Task: estimate the HSE06 ΔSCF on r²SCAN+rVV10 geometries result for a surface Ga atom (bonded to 5 O, and to O of the adsorbate; 1.8 Å below the adsorbate-free surface's top heavy atom) beside the adsorbed product of the step O-GaEt2* + N2O → O-GaEt(OEt)* + N2 (earlier: GaEt3 binds at O-H and loses Et as C2H6) on hydroxylated (010) surface of β-Ga2O3 with OH densities of 5.8 nm⁻² (terminal) and 5.8 nm⁻² (bridging) (coverage 0.73 per nm²) (remark: its lab check passed, but had no case like this; its calibration, in a metal, may not carry over; the product may have lower forms).
Answer: core-level Ga 2p3/2 binding energy (from the vacuum level of the adsorbate-free surface, calibrated to one measured line) 1122.51 eV

Q: What does DFT (r2SCAN) give for an O atom (of a hydroxyl; neighbours Zn at 1.94 Å (which has 5 O), In at 2.05 Å (6 O), In at 2.52 Å (6 O); H at 1.004 Å; 1.0 Å from the defect) at interstitial H (charge -1; as a hydroxyl; nearest metals Ga at 2.3 Å, Zn at 2.5 Å, In at 2.6 Å, Ga at 3.1 Å and In at 3.1 Å) in amorphous In-Ga-Zn oxide (In:Ga:Zn = 2:3:1) (remark: such values missed their lab check; a learned potential made the glass; metals trap two of the electrons, and in HSE06 such forms are almost never as stable as charge +1; includes a lasting rearrangement of the glass; the sign means little, as η is near 1)?
A: The quadrupole coupling C_Q of ¹⁷O is -4.88 MHz and the field-gradient asymmetry η is 0.90.

Q: What does r²SCAN+rVV10 give for a surface Ti atom (bonded to 5 O, and to O of the adsorbate; 0.6 Å below the adsorbate-free surface's top heavy atom) beside intact adsorbed AlMe2(OiPr) on clean anatase TiO2(101) surface (coverage 0.86 per nm²)?
A: The shortest bond length Ti-O is 1.83 Å, the longest bond length Ti-O is 2.07 Å and the bond length Ti-O (to the adsorbate) is 2.03 Å.

Task: estimate the rev-vdW-DF2//r²SCAN+rVV10 result for the etch step *GaF + HF(g) → *GaF-F + H (on 1 P) (HF splitting its H-F bond; once the site has reacted with 1 HF) on clean (110) surface of GaP (1.25 nm² cell) (remark: not checked against measurements).
Answer: adsorption energy before reaction (negative if bound) -0.92 eV

Q: What does harmonic transition-state theory on optB88-vdW//rev-vdW-DF2 give for the reaction Co(CH2CHCH2)(CO)3* → Co(CH2CHCH2)(CO)2* + CO* on the Co/Si termination of CoSi(100) precovered by H at 15.4 per nm² (1.56 nm² cell) (remark: the same calculation in rev-vdW-DF2 missed its lab check on clean surfaces' barriers; may be too fast, as any rise to the separated fragments isn't counted)?
A: The log10 of the reaction probability per collision from the gas (300 °C, if the layer doesn't block it) is -2.1.

Task: estimate the r²SCAN on r²SCAN+rVV10 geometries result for a slab model of the orthorhombic Pca21 Hf0.5Zr0.5O2 (111) surface (free-standing, 5 cation layers) (polar axis c, Hf and Zr in alternate planes, with 1 × (O added as a peroxide) on each face per 45 Å² cell) (remark: not checked against measurements; it may have no barrier to the lower form; only metastable).
Answer: vacuum level at the polarization's positive face minus that at its negative face -1.89 eV

Q: What does DFT (PBEsol) give for one Zn adatom at the triangular-microfaceted B step of the Ru(0001) surface (remark: the same calculation in r2SCAN+rVV10 missed its lab check on barriers)?
A: The hopping barrier on the upper terrace is 0.105 eV, the hopping barrier along the step's foot is 0.390 eV, the barrier for descending the step by a hop, from its upper edge is 0.465 eV and the Ehrlich-Schwoebel barrier by a hop (descent saddle less terrace saddle) is 0.455 eV.

Q: What does r²SCAN+rVV10 give for the band of the O-H stretch of OH bonded to Si (one mode per cell) at the reacting site after the step O-HfI3* + H → O-HfI2* + HI (earlier: HfI4 binds at O-H and loses I as HI) on SiO2(101) (α-cristobalite, 4.9 single silanols/nm²) (1.6 nm² cell) (remark: such values missed their lab check in r2SCAN+rVV10; the product may have lower forms)?
A: The harmonic wavenumber is 3817 cm-1, the anharmonic wavenumber (Morse estimate) is 3631 cm-1 and the harmonic wavenumber with D in place of H is 2779 cm-1.

Q: What does r²SCAN-D4//ωB97X-D3(BJ) give for the gas-phase ligand-exchange reaction GaF3 + SiH(CH3)3 → GaHF2 + SiF(CH3)3 (remark: not checked against measurements)?
A: The activation enthalpy at 298 K (from separated reactants, singlet path) is -30.3 kJ/mol.

Task: estimate the RPBE//rev-vdW-DF2 result for WBr5(g) + 5/4 CH3OH(g) → W(s) + 5/4 CO(g) + 5 HBr(g) (remark: this method missed its lab check, putting depositions too far uphill).
Answer: electronic reaction energy 2.55 eV, reaction free energy with each gas at 1 bar (200 °C) -0.60 eV, reaction free energy with each gas at 1 bar (300 °C) -1.13 eV and reaction free energy with each gas at 1 bar (400 °C) -1.65 eV

Q: What does harmonic transition-state theory on rev-vdW-DF2 give for the reaction Mo((CH3)3CN)2(N(CH3)2)2* → Mo(CH3C(CH2)(CH3)N)((CH3)3CN)(N(CH3)2)2* + H* on Si-terminated tetragonal MoSi2(112) precovered with 2.4 N(CH3)2 per nm² (1.65 nm² cell) (remark: this method missed its lab check on clean surfaces' barriers; the layer rearranges into a higher form than its reference, and a lower one may exist; may be too fast, as any rise to the separated fragments isn't counted)?
A: The log10 of the forward rate constant in s⁻¹ (200 °C) is -5.1, the log10 of the forward rate constant in s⁻¹ (300 °C) is -2.1, the log10 of the forward rate constant in s⁻¹ (400 °C) is 0.0 and the log10 of the reaction probability per collision from the gas (300 °C, if the layer doesn't block it) is -7.8.

Task: estimate the PW6B95-D3(BJ)//ωB97X-D3(BJ) result for the reaction of NbHCl4 with H2 to form NbH2Cl3 and HCl in the gas phase (remark: the same calculation in ωB97M-V missed its lab check on activation energies).
Answer: activation enthalpy at 298 K (from separated reactants, singlet path) 127.7 kJ/mol